We ran HSE on Co2S7 (space group P21/m) and found that its theoretical E_g (direct) is 1.39 eV. When IrTeBr (space group P3m1, No. 156) is calculated with r²SCAN, the ΔH_f is -0.3 eV per atom. We ran r²SCAN on Rb2Yb2Pt7 (space group R-3m, No. 166) and found that its density ρ is 12.54 g/cm3, its E_coh per atom is 4.82 eV per atom and its DOS at the Fermi level is 1.29 per eV per atom. When ZnI3Br (space group I4122) is calculated with GGA-PBE, the magnetic moment is 0.0 μB per atom. We ran r²SCAN on Mn7O12 (space group C2/m, No. 12) and found that its ΔH_f is -2.0 eV per atom. We ran r²SCAN on TaOCl2 (space group P6/mmm) and found that its magnetic moment is 0.0 μB per atom. We ran r²SCAN on Cs2LiCo3F12 (space group R-3m, No. 166) and found that its density ρ is 4.19 g/cm3, its energy relative to competing phases is -33 meV per atom and its E_coh per atom is 4.10 eV per atom. We ran r2SCAN+U on BiNiO(AsO4) (space group P-1, No. 2) and found that its ΔH_f is -1.5 eV per atom.